Compound & Space group & Method & Remark & Magnetization M [μB/atom] \\
\hline
BaPdGe & P2$_1$3, no. 198 & PBE & - & 0.00 \\
BeCoO$_2$ & Pna2$_1$, no. 33 & r2SCAN+U & - & 0.00 \\
Ca$_3$Ni$_5$Ga & P$\bar{1}$, no. 2 & r²SCAN & - & 0.00 \\
Ce$_2$MnFe$_3$ & R$\bar{3}$m, no. 166 & r²SCAN & - & 1.17 \\
KYSiSe$_4$ & C2/m, no. 12 & r2SCAN+rVV10 & - & 0.00 \\
PdI3Cl & Cc & r2SCAN+rVV10 & - & 0.00 \\
KMnO2 & Pmmn & r2SCAN+U+rVV10 & - & 0.00 \\
V$_2$SbO$_6$ & P4$_2$/mnm, no. 136 & r2SCAN+U & the magnetic order is undecided & 0.00 \\
Ca$_3$Ag$_2$Al$_7$ & R$\bar{3}$m, no. 166 & r²SCAN & - & 0.00 \\
YZnPb & P63mc & r²SCAN & - & 0.00 \\
Ca$_2$BN$_2$(N$_3$) & P2/m, no. 10 & r²SCAN & - & 0.00 \\
cubic magnesium stannide & - & r²SCAN & - & 0.00 \\
Mn$_3$F$_8$ & P2$_1$/c, no. 14 & r2SCAN+U+rVV10 & - & 1.18 \\
AgCoP$_2$Se$_6$ & C2/c, no. 15 & r2SCAN+rVV10 & - & 0.00 \\
Zn2Ni3TeO8 & R-3m & r²SCAN & - & 0.00 \\
FeO & P-4m2 & r2SCAN+U & - & 0.00 \\
Cs$_2$RbYF$_6$ & C2/c, no. 15 & r²SCAN & - & 0.00 \\
Mn12Zn3InC4 & Im-3m & PBE & - & 1.35 \\
KCrTe$_2$ & Fd$\bar{3}$m, no. 227 & r²SCAN & - & 0.75 \\
LuCu5S4 & P2/c & HSE06 & - & 0.00 \\
SrPd2AuGa2 & Cmmm & r²SCAN & - & 0.00 \\
Mg$_3$WO$_6$ & R3, no. 146 & r²SCAN & - & 0.00 \\
Ti4IrPtB2 & I4/mcm & r²SCAN & - & 0.11 \\
Fr$_2$ZrAs$_2$ & Cmc2$_1$, no. 36 & r2SCAN+rVV10 & - & 0.00 \\
ScRhSi2 & Cmcm & r²SCAN & - & 0.00 \\
Gd$_8$C$_4$Br$_3$ & R$\bar{3}$m, no. 166 & r2SCAN+rVV10 & - & 0.00 \\
Na$_3$Ni$_5$O$_{10}$Br$_2$ & P1, no. 1 & r2SCAN+rVV10 & the magnetic order is undecided & 0.00 \\
LiMn$_2$AsO$_6$ & R3, no. 146 & r2SCAN+U & - & 0.00 \\
RbMgMnSb$_2$ & P4$_2$22, no. 93 & r²SCAN & - & 0.80 \\
Ni$_2$O(PO$_4$) & I4$_1$/amd, no. 141 & r²SCAN & - & 0.00 \\
CeNi$_5$Sb$_3$ & Cmcm, no. 63 & r²SCAN & the magnetic order is undecided & 0.15 \\
Na$_4$AsI & I4$_1$/amd, no. 141 & r²SCAN & - & 0.00 \\